Simulation summary

the reaction Rh(MeCp)(chd)* → Rh(chd)* + (MeCp)* on Rh(100), chd: 1,3-cyclohexadiene
functional: optB88-vdW//rev-vdW-DF2
remark: the same calculation in rev-vdW-DF2 missed its lab check; the path may rise further; only an estimate, as no saddle converged
ETS relative to the gas-phase reactant: -1.55 eV